First-principles data

formula; space group; system; theory; result
MgBe₂P₂; P3̄m1, #164; element: P; an NMR calculation (GIPAW in r2SCAN-L, calibrated on measured shifts); shift of ³¹P -419 ppm
Ag₂InGaTe₄; I4̄, #82; temperature: 900, bands: hse06, carriers: holes, doping: 19; AMSET without the carriers' screening of phonons (r2SCAN's bands fitted to HSE06's, with spin-orbit coupling); "share of polar phonons in the pure crystal's scattering of holes at 900 K 86 %; rate at which polar phonons scatter holes in the pure crystal at 900 K 88.1 per ps; conductivity with 10¹⁹ holes per cm³ at 900 K by AMSET 42 S/cm; Seebeck coefficient with 10¹⁹ holes per cm³ at 900 K by AMSET 415 μV/K"
MgSnAsP; Cc, #9; -; r2SCAN meta-GGA; "density 3.93 g/cm³; energy above competing phases 2 meV/atom; cohesive energy 3.22 eV/atom"
chalcopyrite BeSiAs₂; -; -; r2SCAN meta-GGA; "shear modulus 64 GPa; Young's modulus 153 GPa"
MgRhIn; P4₂/mmc, #131; spin-orbit: if heavy; r2SCAN meta-GGA; resistivity at 300 K of a square wire 8 nm wide in r2SCAN, with any correction for spin-orbit coupling 13.7 μΩ cm
Ti₉Sn₄O₂₆; P4₂/mnm, #136; -; B3LYP; calculated band gap 3.73 eV
Sm₂Zr₂O₇ (111) surface; Fd3̄m, #227; -; r2SCAN meta-GGA; surface energy 1.08 J/m²
MoP; P6̄m2, #187; -; r2SCAN meta-GGA; formation energy -0.71 eV per atom
AgCuGeSe3; Cc; -; r2SCAN with the gap of HSE06, with independent particles; "film's extinction coefficient k at 365 nm 1.21; film's refractive index n at 365 nm 2.90"
TiNb3Te3I5; R3m; -; r2SCAN+rVV10; "density 6.35 g/cm³; energy above competing phases 38 meV/atom; cohesive energy 4.01 eV/atom"
AgGa₂Ge₂As₅; C2, #5; -; r2SCAN meta-GGA; magnetic moment 0.00 μB per atom
AgCuB₂S₄; I4̄, #82; -; HSE06 hybrid DFT; magnetic moment 0.00 μB per atom
ordered Ge₀.₇₅Si₀.₂₅S₂; C2, #5; carriers: holes; HSE06 with spin-orbit coupling where it matters, averaged at 300 K, over all directions; mean hole mass in HSE06 1.11 mₑ
MgInSbTe (101̄4) surface; R3m, #160; -; r2SCAN+rVV10; surface energy 0.65 J/m²
ZnSiS₃; C222₁, #20; temperature: 300, mass of: Zn, mass: 9.0; Boltzmann equation in r2SCAN+rVV10, with Zn's mass set to 9; "mean lattice thermal conductivity at 300 K by the Boltzmann equation in r2SCAN, with one element's mass changed 15.57 W/(m K); lattice thermal conductivity in its best direction at 300 K by the Boltzmann equation in r2SCAN, with one element's mass changed 18.92 W/(m K); lattice thermal conductivity in its worst direction at 300 K by the Boltzmann equation in r2SCAN, with one element's mass changed 9.62 W/(m K); ratio of the best direction's lattice thermal conductivity to the worst's at 300 K by the Boltzmann equation in r2SCAN, with one element's mass changed 1.97; mean lattice thermal conductivity with one isotope of each element at 300 K by the Boltzmann equation in r2SCAN, with one element's mass changed 15.82 W/(m K); mean width of the phonons, as a share of their frequency, at 300 K by the Boltzmann equation in r2SCAN, with one element's mass changed 0.59 %"
Bi₅Rh₇Se₁₁; R3, #146; temperature: 300; Boltzmann equation in PET-MAD, on a structure that the potential relaxed and DFT didn't; "mean lattice thermal conductivity at 300 K by the Boltzmann equation in a learned potential 5.40 W/(m K); lattice thermal conductivity in its best direction at 300 K by the Boltzmann equation in a learned potential 5.52 W/(m K); lattice thermal conductivity in its worst direction at 300 K by the Boltzmann equation in a learned potential 5.18 W/(m K); ratio of the best direction's lattice thermal conductivity to the worst's at 300 K by the Boltzmann equation in a learned potential 1.07; mean lattice thermal conductivity with one isotope of each element at 300 K by the Boltzmann equation in a learned potential 5.45 W/(m K); mean width of the phonons, as a share of their frequency, at 300 K by the Boltzmann equation in a learned potential 0.49 %"